{"formula": "W2C", "sg": "No. 162", "case": "Mn diffusing interstitially", "xc": "r²SCAN", "QTAIM (Bader) net atomic charge of Mn at the saddle point [e]": 0.27, "μ(Mn) at the transition state [Bohr magnetons]": 2.15, "V_rel (saddle point) [Å3]": 12.8, "minimum Mn-C distance at the transition state [Å]": 2.14, "minimum Mn-W distance at the transition state [Å]": 2.29}
{"formula": "NbB2", "sg": "No. 191", "case": "vacancy-assisted Mn migration, replacing niobium, with a niobium-site vacancy as its partner", "xc": "r²SCAN", "Q_Bader(Mn), lowest-energy state [e]": 1.06, "Mn magnetic moment in the lowest-energy configuration [Bohr magnetons]": 3.56, "defect-induced volume change upon relaxation, lowest-energy state [Å3]": -6.2, "minimum Mn-B distance in the ground state [Å]": 2.42, "minimum Mn-Nb distance in the ground state [Å]": 3.10}
{"formula": "MoC", "sg": "No. 187", "case": "Mn interstitial (Mn(i))", "xc": "r²SCAN", "QTAIM atomic charge q(Mn) [e]": 0.18, "atomic magnetic moment of manganese [Bohr magnetons]": 0, "relaxation volume [Å3]": 14.9, "shortest Mn-C interatomic distance [Å]": 1.73}
{"formula": "MoSi2", "sg": "No. 139", "case": "substitutional Mn on the Mo site (Mn(Mo))", "xc": "r²SCAN", "QTAIM atomic charge q(Mn) [e]": 0.13, "atomic magnetic moment of manganese [Bohr magnetons]": 0, "relaxation volume [Å3]": -5.4, "shortest Mn-Si interatomic distance [Å]": 2.57, "shortest Mn-Mo interatomic distance [Å]": 3.18}
{"formula": "AlTi2N", "sg": "No. 194", "case": "substitutional Mn on the Al site (Mn(Al))", "xc": "r²SCAN", "QTAIM atomic charge q(Mn) [e]": -0.78, "atomic magnetic moment of manganese [Bohr magnetons]": 3.73, "relaxation volume [Å3]": 1.0, "shortest Mn-Ti interatomic distance [Å]": 2.84, "shortest Mn-Al interatomic distance [Å]": 2.93}
{"formula": "RhSi", "sg": "No. 62", "case": "substitutional Mn on the Si site (Mn(Si))", "xc": "r²SCAN", "QTAIM atomic charge q(Mn) [e]": 0.83, "atomic magnetic moment of manganese [Bohr magnetons]": 3.97, "relaxation volume [Å3]": 3.8, "shortest Mn-Rh interatomic distance [Å]": 2.52, "shortest Mn-Si interatomic distance [Å]": 2.65}
{"formula": "added Mn atom in a-HfSiO4", "case": "charge q = +2, average of all cells", "xc": "r²SCAN", "remark": "a learned potential made the glass", "Q_Bader(Mn) at the saddle point of the migration path [e]": 1.53, "total spin magnetic moment at the top of the migration barrier [Bohr magnetons]": 5, "shortest interatomic distance to Mn at the migration transition state [Å]": 1.95, "saddle-point strain energy of the amorphous network during migration [eV]": 2.11}